Computed values

TaB$_2$ (P6/mmm, #191), Cr$_\text{i}$
functional: optB86b-vdW on r2SCAN geometries
remark: not checked against measurements; it pushes an atom of B off its site
Cr defect formation energy (reference: elemental bulk Cr): 6.40 eV